At the DD-RSH-CAM level, Ca<sub>B</sub> in c-BN (remark: this charge state isn't settled) shows a nearest-neighbor Ca-N distance (charge state -1) of 1.94 Å and an off-center displacement of Ca (charge state -1) of 0.03 Å.